DFT results

compound  space group  system  functional  remark  number of unpaired electrons in the +1 charge state  number of unpaired electrons in the 0 charge state  number of unpaired electrons in the -1 charge state
CsGaSe3  P21/c, No. 14  V_Ga  r2SCAN+rVV10 with HSE06 band edges  further charges may be stable  0.00  1  0.00